DFT results

* Cu₂CoF₆ [Cc]: r2SCAN+U shortest Cu–F bond length 1.84 Å, shortest Co–F bond length 1.97 Å
* AgFeBr₄ [P-42c]: r2SCAN+U+rVV10 shortest Fe–Br bond length 2.36 Å, shortest Ag–Br bond length 2.65 Å